First-principles data

[RPBE at r2SCAN's lattice] 4H-SiC, vanadium-for-silicon substitution paired with a sulfur-for-carbon substitution, 4H, q = +2, Cs (nearly C_3v): average distance between the defect S atom and 3 neighboring Si atoms = 2.194 Å